Calculated properties

[Ce(C₄H₄O₆)(H₂O)₆]2+ in water (square antiprismatic, singlet, ligand bound by 1 alcohol O and 1 carboxyl O, protonated at alcohol O and carboxyl O; ligand, in any protonation state: L-tartrate) was studied in ωB97M-V/SMD//B3LYP-D4 with no outer waters, where its q_IAO(Ce) equals 1.47 e, its intrinsic atomic orbital charge on the L-tartrate ligand equals -0.73 e, its mean net charge per inner-sphere water molecule in the intrinsic atomic orbital basis equals 0.21 e and its IAO partial charge of the most positively charged hydrogen atom equals 0.438 e.
Within ωB97M-V/SMD//B3LYP-D4 with no outer waters, aqueous [CeF6]²⁻ (octahedral, singlet) is found to have a q_IAO(Ce) of 1.33 e and an average IAO charge per F ligand of -0.55 e.
Within ωB97M-V/SMD//B3LYP-D4 with no outer waters, [Ce(NH₂OH)(H₂O)₇]³⁺ in aqueous solution (dodecahedral, doublet, ligand bound by 1 O on N, protonated at amine N; ligand, in any protonation state: hydroxylamine) is found to have a q_IAO(Ce) of 1.51 e, a partial charge of the coordinated NH₂OH group in the intrinsic atomic orbital basis of 0.31 e, a mean net charge per inner-sphere water molecule in the intrinsic atomic orbital basis of 0.17 e, an IAO partial charge of the most positively charged hydrogen atom of 0.431 e and a N_α − N_β on Ce of 1.01.